DFT results

With r2SCAN+rVV10, we obtain for Tl2Rb2Se3 (space group #12) an electron effective mass along b of 0.31 mₑ, a me* at 26° from the ab-plane normal of 0.69 mₑ and a me* (6° from [10−1]) of 2.0 mₑ.
Calculations on In4Fr2O7 (space group #162) with r2SCAN meta-GGA yield an ab-plane effective electron mass of 0.24 mₑ and a conduction-band effective mass along c of 0.22 mₑ.